When ordered Al0.6Ga0.2In0.2N in Imm2 is calculated with r²SCAN, the conduction-band effective mass is 0.39 m0.

We ran r2SCAN+D3(BJ) on TlNbO4 in P2/c and found that its calculated Eg^dir is 2.794 eV.

When Li2ZrP2 in P-3m1 is calculated with MS2, the average DOS within approximately ±0.2 eV of the Fermi level is 0.050 states/eV per atom.

We ran r2SCAN+D4 on ordered CsLiMg0.5Zn0.5S2 in C222 (remark: doubtful: it includes the strain energy of another functional's geometry) and found that its excess enthalpy over a mechanical mixture of I-4m2 CsLiMgS2 and I-4m2 CsLiZnS2 is 3.055 meV per atom.

We ran PBEsol+D3 on Li2SrO2 in P-3m1 and found that its lowest ω_opt(Γ) (< 0 if imaginary) is 209.0 cm⁻¹.

We ran r²SCAN on ordered Sr0.75Ca0.25AuAs in C2/m and found that its maximum phonon frequency at Γ (simulation cell) is 201.0 cm⁻¹.

We ran PBEsol on TaCoGe in P4/nmm (remark: without LO-TO splitting) and found that its highest phonon wavenumber at q = 0 (without LO–TO splitting) is 323 cm⁻¹.

We ran LDA on La2Ag2Al in Immm and found that its average DOS within approximately ±0.2 eV of the Fermi level is 1.020 states/eV per atom.

When ZrAgGa2 in P4/mmm (-1.5% (001) biaxial strain) is calculated with r²SCAN, the average DOS within approximately ±0.2 eV of the Fermi level is 0.330 states/eV per atom, the Fermi-surface average of vF is 6.743 10⁵ m/s, the strain energy per atom is 5.136 meV per atom and the average in-plane stress (tensile positive) is -3.025 GPa.

We ran r²SCAN on Ca6S5Se in C2/m and found that its calculated E_gap is 2.73 eV.

We ran HSE06 on SrLaAgSn in F-43m and found that its lowest ω_opt(Γ) (< 0 if imaginary) is 61.74 cm⁻¹.

We ran HSE06+D3(BJ) on ordered Hf0.5Zr0.5Se1.5Te0.5 in P3m1 (uniaxial strain ∥ [1-100]: -1.5%) and found that its lowest ω_opt(Γ) (< 0 if imaginary) is 29.65 cm⁻¹.